crystal	space group	system	method	remark	result
Mg2SiTe4	#121	neutral Si antisite on the Te site (SiTe), 56-site supercell	r2SCAN meta-GGA	-	avg. 1NN radial relaxation around the defect (+ outward, − inward) -0.103 Å; maximum atomic displacement in the host lattice 0.971 Å
Ca2Ir2InSn3	#8	neutral Sn antisite on the Ca site (SnCa) (next to 2 In, 3 Ir and 8 Sn), 32-atom cell, chemical potentials of the pure elements	PET-OMat-S (machine-learned potential)	-	formation enthalpy 1.61 eV
ScTe3	-	neutral Te vacancy (6-fold site) in a sheet, 32-atom cell, Sc-rich	r²SCAN+SOC	doubtful: it includes the strain energy of another functional's geometry	formation enthalpy -1.02 eV
Ti4TaV3C4	#160	Mg at the Ti position (Mg_Ti) (site 2 of 2), 1 out of 8	PBEsol+DMFT	-	maximum long-time d-shell magnetic moment in the paramagnetic phase 0.211 μ_B; highest instantaneous on-site magnetic moment of the d electrons 1.806 μ_B
Ti2TaB6	#162	-	PBEsol+DMFT	-	maximum long-time d-shell magnetic moment in the paramagnetic phase 0.030 μ_B; highest instantaneous on-site magnetic moment of the d electrons 1.555 μ_B
SrAgZnSi2	#119	Li at the Zn position (LiZn), 1 out of 5	r2SCAN meta-GGA	-	cell length a 4.331 Å; c-axis length 10.48 Å; mean distance between the dopant and its 4 nearest neighbours 2.661 Å; ΔV/V (per-atom volumes) 0.553 %
Sc3InAl4N8	#8	neutral In antisite on the Sc site (InSc) (site 3 of 3), 32-site supercell	HLE17	-	theoretical max. energy gap near EF 1.950 eV; theoretical electronic gap between occupied and empty levels 1.950 eV
Mg2MnI6	-	neutral Mg vacancy in a sheet, 36-atom cell, from the pure elements	GGA-PBEsol	-	formation enthalpy 3.70 eV
Pb3O4	#55	Bi at the Pb position (BiPb) (site 1 of 2), 1 out of 12	MACE-MPA-0 (machine-learned potential)	-	substitution energy E_sub -0.31 eV
Y4ZrSi3	#162	Hf at the Zr position (HfZr), 1 out of 4	GGA-PBEsol	-	substitution energy E_sub 0.16 eV
NaCu4Se3S	P3m1	-	GGA-PBEsol	-	N(E) within ~0.4 eV of EF 0.296 states/eV per atom
Ca5InSi2	Fmmm	neutral Si vacancy, 32-atom cell	r2SCAN meta-GGA	-	maximum atomic displacement in the host lattice 0.348 Å
Bi3InSe6	#36	(1 1 0) slab, 8.9 Å slab	HSE06 hybrid DFT	-	specific surface energy 0.05 J m⁻²
ZrTi2C3	#139	Si at the C position (SiC) (next to 2 Ti and 4 Zr), 1 out of 15	BEEF-vdW	-	N(E) within ~0.4 eV of EF 0.179 states/eV per atom
Mn3GeC	R-3m	-	PBEsol+DMFT	-	maximum long-time d-shell magnetic moment in the paramagnetic phase 2.772 μ_B; highest instantaneous on-site magnetic moment of the d electrons 3.149 μ_B
BaMgAsF	-	(100)-oriented slab, about 11 Å thick, orientation given in the ordered crystal's axes, with antimony in place of the outermost arsenic	GGA-PBEsol	-	CBM depth below vacuum 2.80 eV